DFT results

formula & space group & case & method & remark & result & experiment \\
\hline
Sn3SiGe & Pm, #6 & - & GGA-PBEsol & - & calculated energy band gap 0.00 eV & - \\
GaAl3B2As6 & Cm & neutral As vacancy (site 2 of 6), 36-atom cell & PBE+D4 & doubtful & net μ_spin per cell 0.254 μ_B; largest on-site spin moment 0.064 μ_B & - \\
CsCd4P3(11-20) slab & R-3m, #166 & 8.7 Å film & r²SCAN & - & average nearest-neighbor distance ⟨d_NN⟩ 2.692 Å; z_max − z_min of the slab's atomic positions 7.620 Å; shortest interatomic contact 2.478 Å & - \\
GeSb2Se4 & R-3m, #166 & - & GGA-PBEsol & - & lowest optical-branch frequency at the BZ center (negative for an imaginary mode) 40.95 cm-1 & - \\
TaNbN2Br2 & P3m1, #156 & - & SCAN & - & DOS within ~0.4 eV of E_F 0.420 states/eV per atom & - \\
Zr3CN2(001) slab & Immm, #71 & 9.9 Å film & LDA & - & DOS within ~0.2 eV of E_F 0.411 states/eV per atom & - \\
alpha-MoSi2 & I4/mmm & (001) surface, 15.6 Å film & GGA-PBE & - & electron work function 4.51 eV & MoSi2 (I4/mmm): work function 4.5 eV (approximate mid-value of reported values) \\
hafnium zirconate(010) slab & P2_1/m, #11 & 7.1 Å film & GGA-PBEsol & - & calculated energy band gap 3.55 eV & - \\
InGaAl4Sb6 & P3m1, #156 & neutral Al on the Sb site (AlSb) (site 4 of 6), 36-atom cell, from the pure elements & PW91 & doubtful: it includes the strain energy of another functional's geometry & ΔE_f 1.63 eV & - \\
B4NP3 & Pmm2, #25 & neutral B self-interstitial (B_{i}), 32-atom cell, from the pure elements & GGA-PBE & - & ΔE_f 1.10 eV & - \\
copper(II) oxide(101) slab & P4_2/mmc, #131 & 5.1 Å film & PBE+D3 & - & DOS within ~0.2 eV of E_F 0.690 states/eV per atom & - \\
InGa3As4 & P-43m & Sn substituting for Ga, 1 in 12 & GGA-PBEsol & doubtful & substitutional energy 1.09 eV & - \\